Simulation summary

| Crystal | Space group | System | Functional | Remark | Result | experiment |
|---|---|---|---|---|---|---|
| Ba3SrSi8 | Cmmm | +1.6% biaxial strain in the (001) plane | rSCAN | - | density of states within about 0.4 eV of the Fermi energy 0.486 states/eV per atom | - |
| VZrSe4 | Pc, No. 7 | -2.4% biaxial strain in the (001) plane | HSE | - | largest atomic spin magnetic moment 1.596 μB | - |
| anatase-type ZrO2 | - | - | r²SCAN | - | energy difference ΔE with respect to the Pnma phase -173.3 meV atom⁻¹ | - |
| wurtzite BN | - | - | SevenNet-l3i5 (machine-learned potential) | - | c44 243.3 GPa; Poisson's ratio (Voigt–Reuss–Hill average) 0.206; theoretical Vickers hardness (Hv, empirical model) 41.93 GPa; polycrystalline longitudinal elastic wave velocity vl 14.73 km s⁻¹; transverse sound velocity vt of the polycrystalline aggregate 8.966 km s⁻¹; Debye temperature from elastic wave velocities 1626 K | Knoop hardness = 3400 kgf/mm², or 33.34 GPa (wurtzite), longitudinal speed of sound = 16000 m/s (wurtzite, orientational average, inelastic X-ray scattering), transverse speed of sound = 11450 m/s (wurtzite, orientational average, inelastic X-ray scattering), Debye temperature = 1460 K (w-BN (wurtzite)); BN (cubic, F-43m): Poisson's ratio = 0.12 |
| SrWO3 | Pm-3m | - | PET-OMAD-S (machine-learned potential) | without LO-TO splitting | highest phonon wavenumber at q = 0 (without LO–TO splitting) 662 cm⁻¹ | - |
| HfSnTi2O8 | P2 | - | r²SCAN | doubtful | orientationally averaged effective hole mass (harmonic average) 2.581 mₑ | - |
| H2MnO2 | - | two-dimensional (2D) nanosheet, -1% biaxial strain in its plane | GGA-PBEsol | - | conduction band minimum below the vacuum level 1.7 eV | - |
| Al4TeSe2S | P3m1, No. 156 | +1.6% uniaxial strain along [1-100] | HSE06@PBE | - | calculated minimum direct band gap 1.859 eV | - |
| GaAl2PAs2 | P3m1 | +2% biaxial strain in the (0001) plane, other dimensions held | GGA-PBEsol | - | E_strain 9.758 meV atom⁻¹; average in-plane stress (tensile positive) 3.475 GPa | - |
| HfSSe | - | sheet | MACE-MPA-0 (machine-learned potential) | without LO-TO splitting | highest phonon wavenumber at q = 0 (without LO–TO splitting) 326 cm⁻¹ | - |
| Zn2SnGeO6 | R3 | - | rigid-ion Morse (force field) | - | bulk modulus B0 210 GPa | - |
| cubic Laves phase Ni2Hf | - | - | r²SCAN | - | density of states within about 0.2 eV of the Fermi energy 0.560 states/eV per atom | - |
| Na3Cl2Br | P-6m2, No. 187 | - | GGA-PBEsol | - | lowest Γ-point phonon frequency excluding acoustic modes (imaginary reported as negative) 62.07 cm⁻¹; average ε∞ 2.690 | - |
| ordered Cd0.5Zn0.5S | P6_3mc, No. 186 | +2% biaxial strain in the (10-10) plane | MACE-MPA-0+D3(BJ) (machine-learned potential) | - | E_strain 5.695 meV atom⁻¹; average in-plane stress (tensile positive) 2.033 GPa | - |
| TiZrBa2O6 | Pmm2, No. 25 | +1% biaxial strain in the (001) plane | DFT-LDA | - | E_strain 2.758 meV atom⁻¹; average in-plane stress (tensile positive) 3.519 GPa | - |
| ordered Ge0.125Si0.875 | R3, No. 146 | +1.6% biaxial strain in the (0001) plane | GFN1-xTB (tight binding) | - | V/N 21 Å³/atom | - |